Computed values

HSE06 gives substitutional beryllium on the gallium site in wurtzite GaN (charge 0, spin 1/2, about C3v symmetry, nucleus: Ga with 4 N at 1.95 to 1.97 Å, 5.13 Å from the atom with the most spin, mean of 3 alike) a quadrupole coupling eQVzz/h of ⁶⁹Ga of 3.21 MHz, a field-gradient asymmetry η of 0.46, a net spin on the atom (in its Voronoi cell) of 0.002 electrons, a net p spin on the atom (in its PAW sphere) of 0.002 electrons and a net d spin on the atom (in its PAW sphere) of 0.001 electrons.